TiMnO$_3$ (space group R3c), element: Mn / PBEsol+U+V (U and V by linear response) / E$_g$ (PBEsol+U+V): 3.74 eV
Fe$_2$NaF$_7$ (space group C2/c) / r2SCAN+U / mass per unit volume: 3.14 g/cc / energy above the convex hull of competing phases: 37 meV per atom
OsPr$_2$LiO$_6$ (space group P2$_1$/c) / r2SCAN / mass per unit volume: 7.75 g/cc / energy above the convex hull of competing phases: -50 meV per atom
Mn$_2$BF$_7$ (space group C2) / HSE06 / maximum on-site magnetic moment: 4.12 μ_B / volume magnetization μ$_{0M}$: 0.00 T / min(E$_{non}$-FM) − E$_{FM}$: -19 meV per magnetic atom
GaPtTa (space group F$\bar{4}$3m) / PBE / theoretical minimum direct energy gap: 0.99 eV
DyAl3 (space group Pm-3m) / r2SCAN / shear modulus of elasticity: 72 GPa / tensile modulus: 168 GPa
SnNi$_5$CeSi$_2$ (space group Cmcm) / r2SCAN / mass per unit volume: 7.52 g/cc / cohesive energy (E$_{coh}$): 4.98 eV/atom / density of states at the Fermi energy: 0.53 per eV per atom
TaBO$_4$ (space group I4$_1$/amd), temperature: 1200 / PET-MAD corrected by r2SCAN / average linear CTE (300–1200 K, MD with a DFT-corrected MLIP): 6.2 ppm/°C / α$_{max}$ − α$_{min}$ among the a, b and c axes (300 K to 1200 K, MD, DFT-corrected potential): 1.3 ppm/°C / magnitude of the average coefficient of linear thermal expansion between 300 and 1200 K: 6.2 ppm/°C
LiFeP (space group P4/nmm) / r2SCAN+rVV10 / maximum on-site magnetic moment: 2.32 μ_B / volume magnetization μ$_{0M}$: 0.00 T / absolute spin polarisation at the Fermi level: 0.0 % / min(E$_{non}$-FM) − E$_{FM}$: -151 meV per magnetic atom
V2OBr2 (space group P-3m1) / r2SCAN+rVV10 / total magnetic moment per atom: 0.00 μB per atom
FeI$_2$ (space group C2/m) / r2SCAN+U / mass per unit volume: 4.98 g/cc / energy above the convex hull of competing phases: -196 meV per atom; vs experimental value: FeI2 (P-3m1): density 5.32 g/cm³
Ra2CdWO6 (space group I-42m) / r2SCANh / theoretical VBM–CBM gap: 2.93 eV
RhOF (space group Pmmn), (001)-oriented surface / r2SCAN+D4 / E$_{vac}$ − E$_{VBM}$: 7.07 eV
Sr2NiSi (space group C2/m), no spin / r2SCAN / mean atomic volume: 32.7 A^3/atom
Pd$_2$Cu$_5$O$_8$ (space group Immm) / r2SCAN / mass per unit volume: 5.76 g/cc / energy above the convex hull of competing phases: 49 meV per atom / cohesive energy (E$_{coh}$): 4.00 eV/atom / density of states at the Fermi energy: 0.24 per eV per atom
Cs$_2$N$_3$Br (space group P4/mbm) / r2SCAN+rVV10 / mass per unit volume: 4.03 g/cc / energy above the convex hull of competing phases: -7 meV per atom / cohesive energy (E$_{coh}$): 3.77 eV/atom
VO$_2$(M) / r2SCAN+U+rVV10 (remark: the magnetic order is undecided) / total magnetic moment per atom: 0.33 μB per atom
UBO$_4$ (space group I4$_1$/amd) / the learned potential PET-OMATPES, at its own relaxed structure and not DFT's / MLIP-optimized volume: 10.70 A^3/atom / formation energy of the structure optimised solely with a machine-learnt potential: -3.067 eV/atom / ML-predicted energy above hull at the ML-relaxed geometry: 55 meV per atom
MnCl$_3$ (space group R$\bar{3}$c) / r2SCAN+rVV10 / mass per unit volume: 3.17 g/cc / energy above the convex hull of competing phases: 71 meV per atom / cohesive energy (E$_{coh}$): 3.19 eV/atom
AuAgCl$_4$ (space group P2$_1$/c) / DD-r2SCANH with spin-orbit coupling / theoretical VBM–CBM gap: 1.64 eV
Li2CaTiO4 (space group I-42m) / r2SCAN / mass per unit volume: 3.10 g/cc / energy above the convex hull of competing phases: 25 meV per atom / cohesive energy (E$_{coh}$): 5.59 eV/atom
mitrofanovite Pt3Te4 (space group R-3m) / r2SCAN+rVV10 / total magnetic moment per atom: 0.00 μB per atom
RuNiF$_6$ (space group R$\bar{3}$) / r2SCAN+U / energy difference ΔE = E(AFM) − E(FM) with both states in the same structure: -14.2 meV per magnetic atom / Δ(E$_{AFM}$ − E$_{FM}$) per +1% volumetric strain: 1.06 meV per magnetic atom / ratio of local moment magnitudes in the ferromagnetic state to those in the antiferromagnetic state: 1.02 / relative volume excess of the ferromagnetic state over the antiparallel spin state: 0.92 % / −Δ(E$_{FM}$ − E$_{AFM}$)/(E$_{FM}$ − E$_{AFM}$) for a 1% volume increase: 7.5 % / energy difference E$_{FM}$ − E$_{AFM}$ at the same geometry: 14 meV per magnetic atom
Zn$_2$CuCsSe$_3$ (space group P6$_3$/mmc) / HSE06 / theoretical minimum direct energy gap: 0.31 eV / mass per unit volume: 5.26 g/cc / energy above the convex hull of competing phases: 115 meV per atom